Computed values

## amorphous TiO2 with 4.1 OH per nm², 3-hexyne adsorbed, 1.46 nm² cell, gas at 10 Pa
transition-state theory on rev-vdW-DF2//r2SCAN+rVV10 results
remark: not checked against measurements; one patch of a glass that a learned potential made
log10 of the equilibrium fractional coverage by the intact molecule, ignoring reactions (250 °C): -5.6

## IGZO (R3m), arsenic in an interstitial position (As_i), with the pure elements as reservoirs
r2SCAN with HSE06 band edges results
remark: a lower state may be missing; an unsure finite-size correction; not checked against measurements
formation energy with Fermi level in mid gap: 1.73 eV
most stable charge with Fermi level in mid gap: 3 e

## metallic silver (Fm-3m), free-standing (111) slab, 0.24 nm thick,, 1 atomic layer, 300 K, current along [10-1]
PBEsol + non-self-consistent spin-orbit coupling on rescaled r2SCAN geometries results
remark: not checked against measurements
ballistic conductance per width: 3.09 G₀/nm
ballistic conductance per cross-sectional area: 1.02 ×10¹⁵ S/m²
ratio to the bulk's ballistic conductance per area: 1.10
ratio to the bulk's conductivity (at the same constant relaxation time): 1.17

## gas-phase reaction MoH2Cp2 → MoHCp2 + H
optB88-vdW//PBE0-D3(BJ) results
remark: not checked against measurements
reaction enthalpy at 298 K: 289.9 kJ/mol

## interstitial oxygen at the commensurate Ru(0001)/Al3Sc(111) interface, one solute atom per 0.87 nm², matched at 3:13 surface cells, rotated by 16.1°, Ru strained by 2.7% and 2.7%
PBEsol results
remark: not checked against measurements; an idealized interface, with no sites tried inside the Ru
segregation energy from an interstitial site in bulk Al3Sc (negative if bound) (most stable site): -0.53 eV

## wurtzite AlN co-doped with Ca (4.17% of cation sites) and Ti (4.17% of cation sites), stress-free, one quasi-random Al44Ca2Ti2N48 cell
HSE06 results
static permittivity perpendicular to c (at fixed strain): 8.24
static permittivity along c (at fixed strain): 10.02

## polar orthorhombic Hf0.5Zr0.5O2 (space group 29) with cation-site Al at 6.25% and compensating O vacancies on 1.56% of the O sublattice, (111) film at -2% biaxial strain, one quasi-random Hf15Zr15Al2O63 cell, lowest unconstrained path found for polarization reversal in 32 formula units
HSE06 on r2SCAN+rVV10 geometries results
remark: the polar phase is strongly distorted
theoretical band gap (at the transition state): 5.4 eV

## aqueous cleavage of the Si-N bond of Si(NH2)3-NHSiH3 (a cluster model of silicon nitride) by water (helped by NH4⁺), 3 further explicit waters, etchant at 1 mol/L, associative path
r2SCAN-D4/SMD//B3LYP-D4 results
remark: this method missed its lab check; in ωB97M-V/SMD it lies below a neighboring minimum, so is no barrier from that side
Gibbs energy of the third transition state relative to the separated reactants (H transfer, 25 °C): -34.0 kJ/mol

## gaseous TiCl(OH)2⁺, singlet, cation of: chlorodihydroxotitanium
ωB97X-D3(BJ) results
zero-point energy: 0.742 eV
lowest harmonic wavenumber: 99 cm-1
highest harmonic wavenumber: 3847 cm-1

## Au2Be (I4/mmm), (101) top surface, current in that plane and perpendicular to [010], single crystal with fully diffuse surfaces
r2SCAN + a Boltzmann size-effect model results
remark: not checked against measurements; its bulk resistivity comes from a calculation that missed its lab check
thin-film resistivity at 295 K (5 nm thick): 15.4 μΩ cm
thin-film resistivity at 295 K (10 nm thick): 12.0 μΩ cm
thin-film resistivity at 295 K (20 nm thick): 10.1 μΩ cm

## beta-Ga2O3 (C2/m), N on O's site next to interstitial Ga, charge 0, on the O site with 3 Ga at 1.84 to 1.94 Å, atom: O with 3 Ga at 1.81 to 1.88 Å, 1.9 Å from the defect
r2SCAN ΔSCF results
remark: such values missed their lab check
core-level O 1s binding-energy shift (relative to the same site in the perfect crystal): -0.55 eV
core-level O 1s binding-energy shift (relative to the mean over O's sites in the perfect crystal): -0.43 eV
initial-state part of the O 1s shift (relative to the same site in the perfect crystal): -0.46 eV
final-state (screening) part of the O 1s shift (relative to the same site in the perfect crystal): -0.09 eV

## In-Ga-Zn oxide (amorphous, 10:1:1 metal atomic ratio), Zn atom (bonded to 4 O; 3.19 Å from the defect) at interstitial H (charge -1; as H on metal; nearest metals Zn at 1.8 Å, In at 2.0 Å, In at 2.1 Å, Zn at 3.2 Å and In at 3.3 Å)
HSE06 on r2SCAN geometries results
remark: such values missed their lab check; a learned potential made the glass; usually not the lowest form at this charge
quadrupole coupling C_Q of ⁶⁷Zn: -6.7 MHz